compound; space group; system; method; remark; energy of formation [eV]
zinc-blende YN; -; neutral N self-interstitial, Y-rich limit, 32-atom supercell; rSCAN; doubtful: it includes the strain energy of another functional's geometry; 5.23
WMoAl10; P312; neutral Al vacancy (site 2 of 5), 36-atom cell, from the pure elements; PET-OMAD-S (machine-learned potential); -; 1.53
2H-MoS₂; -; neutral S-on-Mo antisite, in-plane strain: +1% biaxial, plane: (0001), cell size: 24 atoms, μ_Mo at the Mo-rich limit; GGA-PBEsol; doubtful: it includes the strain energy of another functional's geometry; 7.24
RuNi; R-3m; neutral Ru vacancy, 32-atom cell, Ru-rich; PET-OMAD-S (machine-learned potential); -; 1.68
MoTaS4; P-6m2; neutral Mo vacancy, 24-atom cell, from the pure elements; LDA; doubtful: it includes the strain energy of another functional's geometry; 6.93
tetragonal ordered W₀.₅Mo₀.₅O₃; P4cc; neutral O vacancy (next to 1 W), 32-site supercell, all Δμ = 0 relative to the elemental phases; GGA-PBEsol; -; 2.78
orthorhombic C1 Si1; Imm2; neutral C vacancy, in-plane strain: +2.25% biaxial, plane: (110), cell size: 32 atoms, μ_Si at the Si-rich limit; rVV10; doubtful: it includes the strain energy of another functional's geometry; 3.87
monoclinic ordered PdNiGe₀.₅Si₁.₅; Pm; neutral Ge self-interstitial, 32-site supercell, all Δμ = 0 relative to the elemental phases; GGA-PBE; -; 2.72
Al3PAsSb; Cm; neutral Al vacancy (next to 1 As, 1 P and 2 Sb), 54-atom cell, from the pure elements; MACE-MPA-0+D3(BJ) (machine-learned potential); -; 2.00
monoclinic ordered CsGeBr₁.₅I₁.₅; Cm; neutral Br vacancy (next to 1 Ge), 30-site supercell, all Δμ = 0 relative to the elemental phases; PET-OMat-S (machine-learned potential); -; 2.33
KLaTi2O6; P4/mmm; neutral Ti vacancy, 40-atom cell, from the pure elements; r²SCAN; doubtful: it includes the strain energy of another functional's geometry; 16.35
wurtzite HgTe; P6₃mc; neutral Te vacancy, Hg-rich limit, 36-atom supercell; LDA; doubtful: it includes the strain energy of another functional's geometry; 2.37
Li2Si; R-3m; neutral Si-on-Li antisite (13-fold site), 24-atom cell, Si-rich; revPBE; doubtful: it includes the strain energy of another functional's geometry; 0.51
CaMnSi; P4/nmm; neutral Ca vacancy, 24-atom cell, from the pure elements; SevenNet-0 (machine-learned potential); -; 1.71
monoclinic ordered WS₁.₇₅Se₀.₂₅; Pm; neutral Se-on-S antisite (site 5 of 7), 24-site supercell, all Δμ = 0 relative to the elemental phases; GGA-PBE; doubtful: it includes the strain energy of another functional's geometry; 0.70
monoclinic ordered Hf₀.₈Zr₀.₂N; C2/m; neutral H interstitial defect, 30-site supercell, all Δμ = 0 relative to the elemental phases; PET-OMat-S (machine-learned potential); -; 1.24
trigonal Nb1 S1 Se3 W1; P3m1; neutral W vacancy, 24-site supercell, all Δμ = 0 relative to the elemental phases; PET-OMat-S (machine-learned potential); doubtful: it includes the strain energy of another functional's geometry; 4.32
thortveitite-type Mn₂V₂O₇; -; neutral O vacancy (2-fold site), 33-site supercell, all Δμ = 0 relative to the elemental phases; GGA-PBE; not the ground state; 3.94
trigonal ordered MoSSe₀.₅Te₀.₅; P3m1; neutral Mo vacancy (site 4 of 4), 36-site supercell, all Δμ = 0 relative to the elemental phases; rVV10; -; 4.81
rhombohedral C1 Ge3 Si3 Sn1; R3m; neutral Ge vacancy (site 3 of 3), 32-site supercell, all Δμ = 0 relative to the elemental phases; GGA-PBEsol; doubtful: it includes the strain energy of another functional's geometry; 2.94
hexagonal C1 Ge1 Si2; P6₃mc; neutral Ge-on-Si antisite (4-fold site), 32-site supercell, all Δμ = 0 relative to the elemental phases; WC; doubtful: it includes the strain energy of another functional's geometry; 0.49
orthorhombic In1 N4 Y3; Cmmm; neutral In vacancy, 32-site supercell, all Δμ = 0 relative to the elemental phases; MACE-MPA-0 (machine-learned potential); -; 3.00
zinc-blende GaSb; F-43m; neutral Ga vacancy, 32-atom cell, Sb-rich; GGA-PBE; doubtful; 1.27
cubic ordered Ba₀.₅Sr₀.₅NbO₃; Fm3̄m; neutral Nb vacancy, 30-site supercell, all Δμ = 0 relative to the elemental phases; MACE-MPA-0 (machine-learned potential); -; 2.36
orthorhombic ordered Hf₀.₅Ti₀.₅O₂; Pmn2₁; neutral Ti vacancy, 24-site supercell, all Δμ = 0 relative to the elemental phases; MACE-MPA-0 (machine-learned potential); -; 14.93
2H-AlN; -; neutral Al vacancy, in-plane strain: +1% biaxial, plane: (0001), cell size: 36 atoms, μ_Al at the Al-rich limit; MACE-MPA-0 (machine-learned potential); -; 8.35
trigonal ordered In₀.₅Al₀.₅N; P3m1; neutral Cu interstitial defect, 36-site supercell, all Δμ = 0 relative to the elemental phases; GGA-PBEsol; -; 3.64
stishovite (SiO2); P42/mnm; neutral Si vacancy, 24-atom cell, Si-rich; SevenNet-l3i5 (machine-learned potential); -; 14.22
ScAlN2; P3m1; neutral Sc vacancy, 36-atom cell, from the pure elements; SevenNet-0 (machine-learned potential); -; 8.56
orthorhombic C1 N1 Nb2; Imm2; neutral N vacancy, 32-site supercell, all Δμ = 0 relative to the elemental phases; PET-OMat-S (machine-learned potential); -; 3.77
trigonal Pd1 Te2; P3̄m1; neutral O interstitial defect, Pd-rich limit, 27-atom supercell; SevenNet-l3i5 (machine-learned potential); doubtful; -0.43
monoclinic ordered In₀.₄Al₀.₆P; Cm; neutral Al-on-In antisite (site 1 of 2), 30-site supercell, all Δμ = 0 relative to the elemental phases; GGA-PBEsol; -; -0.88